monoclinic ordered In1.5Ga0.5S2Te [Cm, monoclinic], at 6 GPa by DFT-PBEsol (remark: doubtful: the average over energy may be far from the value at the Fermi level itself, and can even change the other way) -> density of states within about 0.2 eV of the Fermi level 0.087 states/eV per atom
tetragonal ordered Hf0.5Zr0.5IrCoTl [P-4m2, tetragonal] by DFT (LDA) -> density of states within about 0.2 eV of the Fermi level 0.620 states/eV per atom, spin polarisation near the Fermi level 6.24 %, largest spin moment on one atom 0.816 μB
tetragonal ordered Mo0.5W0.5Ir2Cd [P4/mmm, tetragonal] by TM -> density of states within about 0.2 eV of the Fermi level 0.530 states/eV per atom
tetragonal CoPt7 [I4/mmm, tetragonal], +1.6% biaxial strain in the (001) plane by AM05 -> density of states within about 0.2 eV of the Fermi level 1.431 states/eV per atom, spin polarisation near the Fermi level -24.79 %, largest spin moment on one atom 1.994 μB
monoclinic TiWIrCu [Pm, monoclinic] by DFT-PBEsol -> density of states within about 0.2 eV of the Fermi level 0.634 states/eV per atom
trigonal Cs2LiVI6 [P-3m1, trigonal] by LAK -> density of states within about 0.2 eV of the Fermi level 0.697 states/eV per atom, spin polarisation near the Fermi level 99.72 %, largest spin moment on one atom 2.071 μB
orthorhombic ordered Ba0.5Sr0.5Al2Ge2 [Cmmm, orthorhombic], +1.5% shear strain between [100] and [001] by MS1 -> density of states within about 0.2 eV of the Fermi level 0.193 states/eV per atom
NaRhBr6 [R-3] by AM05 (remark: doubtful: the cells may be in different spin or electronic states, so their differences needn't come from the stated change) -> density of states within about 0.2 eV of the Fermi level 0.955 states/eV per atom
cubic V3Al [Pm-3n, cubic], +1.5% biaxial strain in the (001) plane, other dimensions held by BEEF-vdW -> density of states within about 0.2 eV of the Fermi level 1.959 states/eV per atom, energy relative to the unstrained cell 5.317 meV/atom, mean in-plane stress, positive in tension 4.310 GPa
monoclinic NbIr2 [C2/m, monoclinic] by DFT (LDA) -> density of states within about 0.2 eV of the Fermi level 0.918 states/eV per atom
monoclinic La2Pd4Pt2Ga [C2/m, monoclinic] by vdW-DF3-opt2 -> density of states within about 0.2 eV of the Fermi level 0.388 states/eV per atom
orthorhombic W2Ru5Al [Amm2, orthorhombic], on the lattice of W2Ru5Co by DFT (r2SCAN) -> density of states within about 0.2 eV of the Fermi level 0.777 states/eV per atom, shear modulus (Hill average) 107.3 GPa, Young's modulus (Hill average) 292.0 GPa, Poisson's ratio (Hill average) 0.361, longitudinal speed of sound in a polycrystal 5.998 km/s, transverse speed of sound in a polycrystal 2.798 km/s
orthorhombic TaPt2Pd [Pmmn, orthorhombic], +0.8% biaxial strain in the (001) plane by DFT-PBEsol -> density of states within about 0.2 eV of the Fermi level 0.444 states/eV per atom, energy relative to the unstrained cell 2.796 meV/atom, mean in-plane stress, positive in tension 3.650 GPa
orthorhombic TaVNi6 [Pmm2, orthorhombic], +1.2% biaxial strain in the (010) plane by SOGGA -> density of states within about 0.2 eV of the Fermi level 0.755 states/eV per atom, energy relative to the unstrained cell 4.445 meV/atom, mean in-plane stress, positive in tension 5.300 GPa
orthorhombic Si2CGe [Pmc2_1, orthorhombic] by SCAN -> density of states within about 0.2 eV of the Fermi level 0.066 states/eV per atom
CaCrF6 [R-3m], on the lattice of SrCrF6 by mBEEF -> density of states within about 0.2 eV of the Fermi level 0.612 states/eV per atom, spin polarisation near the Fermi level 100 %, largest spin moment on one atom 2.087 μB
monoclinic As2Se5 (arsenic pentaselenide) [C2/m, monoclinic] by BEEF-vdW -> density of states within about 0.2 eV of the Fermi level 0.058 states/eV per atom
orthorhombic PbCu3Te2Se2 [Fmm2, orthorhombic] by hybrid DFT (HSE06) -> density of states within about 0.2 eV of the Fermi level 0.306 states/eV per atom
orthorhombic Ta3B4 [Immm, orthorhombic], -1.2% biaxial strain in the (001) plane by DFT (r2SCAN) -> density of states within about 0.2 eV of the Fermi level 0.242 states/eV per atom, energy relative to the unstrained cell 6.328 meV/atom, mean in-plane stress, positive in tension -8.112 GPa
SnSi8C [R3m], at 9 GPa by GFN1-xTB (tight binding) -> density of states within about 0.2 eV of the Fermi level 0.246 states/eV per atom
ZrGa2-type TiAl2, at 4.5 GPa by DFT (r2SCAN) -> density of states within about 0.2 eV of the Fermi level 0.391 states/eV per atom
tetragonal CeSi2 (cerium disilicide) [I4_1/amd, tetragonal], on the lattice of PuSi2 by v2-sregTM -> density of states within about 0.2 eV of the Fermi level 1.373 states/eV per atom
tetragonal SrAg2Pb2 [P4/nmm, tetragonal] by DFT (LDA) (remark: doubtful) -> density of states within about 0.2 eV of the Fermi level 0.493 states/eV per atom
Au8Ag [I4/mmm], +1% uniaxial strain along [110], other dimensions held by DFT (r2SCAN) (remark: doubtful) -> density of states within about 0.2 eV of the Fermi level 0.239 states/eV per atom